Simulation summary

hybrid DFT (HSE06) predicts that a C dangling bond (backed by three Si, a C adatom over a second-layer C) with added H near the interface of nitrided SiO2 on the polar faces of 4H-SiC (0.4 Å past interface 1 into nitrided amorphous SiO₂ on the 4H-SiC(0001) Si face) (remark: one site in one model) has a spin-only total magnetic moment of the supercell, charge state +2 of 0.00 μB.